Computed values

P2H in C2/m / r2SCAN+rVV10 / net spin moment: 0.00 μ_B/atom
Ba8V7O22 in R-3m / r2SCAN / net spin moment: 0.03 μ_B/atom